Simulation summary

orthorhombic hafnium oxide (HfO2) [Pca21, #29], silicon-hydrogen pair (Si_Hf–H_i), ground-state configuration in each charge state; DD-r2SCAN (remark: not checked against measurements); charge-state transition level (1+/1-) referenced to the VBM 4.06 eV; pressure coefficient of the (+1/-1) transition level relative to the valence band maximum 29 meV/GPa; pressure coefficient of EC − ε(+1/-1) -17 meV/GPa